Simulation summary

[r2SCAN molecular dynamics] initially clean m-HfO₂(-111) carrying 1.5 added HF per nm², recoil ejection of F from the surface, PKA: F with 1 F–Hf bond to the surface, depth from topmost atom: 0.07 Å, direction: outward normal, cell: 1.31 nm², temperature: 0 K (remark: not checked against measurements): estimated residual outward kinetic energy of F after escape, for a recoil energy of 8.455 eV = 0.61 eV, estimated residual outward kinetic energy of F after escape, for a recoil energy of 10.46 eV = 2.55 eV